We ran MACE-MPA-0 (machine-learned potential) on SrRhGa [P4/nmm] (remark: without LO-TO splitting) and found that its ω$_{max}$(Γ) is 209 cm⁻¹.
We ran DFT (PBEsol) on ordered GeS$_{0.8}$Se$_{0.2}$ [I4/mmm] (remark: without LO-TO splitting) and found that its ω$_{max}$(Γ) is 244 cm⁻¹.